First-principles data

rhombohedral CuAlO₂(01-12) with a ZrSi(010) overlayer by r2SCAN+rVV10 with HSE06 band edges (remark: this method failed a lab check: a barrier's change between two metals on one substrate) => electron barrier height 1.91 eV, hole barrier height 1.58 eV